Task: estimate the r2SCAN with HSE06's shift result for amorphous Zn54Ge30Mg9Ga7 oxide (remark: a learned potential made the glass).
Answer: refractive index at 633 nm 1.883

Task: estimate the r2SCAN+rVV10 result for amorphous C50Si50 at 2.720 g/cm³ (remark: a learned potential made the glass).
Answer: Young's modulus 264 GPa, mean bond length 1.932 Å, formation energy 0.186 eV/atom and pressure -11 GPa

Task: estimate the r2SCAN with HSE06's shift result for a-Si0.89La0.11O1.391N0.37 (remark: a learned potential made the glass).
Answer: refractive index at 633 nm 1.658

Q: What does r²SCAN give for a-Si46C24N25H5 (at.%, mass density 2.540 g cm⁻³) (remark: a learned potential made the glass)?
A: The static dielectric constant is 9.53.

Q: What does r²SCAN give for Fe56Nb16Ta12Si16 metallic glass (remark: a learned potential made the glass)?
A: The density is 8.845 g/cm³, the mean coordination is 12.5, the mean bond length is 2.690 Å and the formation energy is -0.0531 eV/atom.

Task: estimate the r2SCAN with HSE06's shift result for a-Ca0.4Si0.38Al0.22O0.857N0.422 (remark: a learned potential made the glass).
Answer: computed Tauc gap 4.98 eV and refractive index at 633 nm 1.800

Task: estimate the r2SCAN with HSE06's shift result for a-Ge45S55 (remark: a learned potential made the glass).
Answer: refractive index at 1550 nm 2.771

Task: estimate the r2SCAN+rVV10 result for amorphous La55Al31Hf14 oxynitride with 32% N (remark: a learned potential made the glass).
Answer: density 6.022 g/cm³, Young's modulus 97.5 GPa, mean coordination of the cations 5.56, mean bond length 2.306 Å and formation energy -2.87 eV/atom

Q: What does r2SCAN with HSE06's shift give for amorphous Si76Zr15B9 oxynitride with 32% N (remark: a learned potential made the glass)?
A: The computed Tauc gap is 4.30 eV and the refractive index at 633 nm is 1.789.

Task: estimate the r2SCAN with HSE06's shift result for amorphous La59Nb41 oxide (remark: a learned potential made the glass).
Answer: computed Tauc gap 4.72 eV and refractive index at 633 nm 2.080

Q: What does r2SCAN+rVV10 give for a-(TiO2)0.52(ZrO2)0.25(HfO2)0.23 (remark: a learned potential made the glass)?
A: The density is 5.722 g/cm³, the Young's modulus is 139 GPa, the mean coordination of the cations is 6.17, the mean bond length is 2.039 Å and the formation energy is -3.49 eV/atom.

Q: What does r2SCAN+rVV10 give for a-(HfO2)0.642(Al2O3)0.145(Sc2O3)0.113(ZrO2)0.101 (remark: a learned potential made the glass)?
A: The density is 7.089 g/cm³, the Young's modulus is 150 GPa, the mean coordination of the cations is 5.90, the mean bond length is 2.055 Å and the formation energy is -3.63 eV/atom.

Q: What does r²SCAN give for a-(Al2O3)0.8(B2O3)0.2 (remark: a learned potential made the glass)?
A: The static dielectric constant is 7.64.

Task: estimate the r2SCAN+rVV10 result for amorphous La47Ti20Nb17Ge16 oxide (remark: a learned potential made the glass).
Answer: density 5.226 g/cm³, Young's modulus 79.0 GPa, mean coordination of the cations 6.06, mean bond length 2.243 Å and formation energy -3.24 eV/atom

Q: What does r²SCAN give for a-In17Sb26Te30Se27 (remark: a learned potential made the glass)?
A: The static dielectric constant is 28.1.

Task: estimate the r2SCAN with HSE06's shift result for a-(ZnO)0.864(In2O3)0.08(Al2O3)0.057 (remark: a learned potential made the glass).
Answer: refractive index at 633 nm 2.037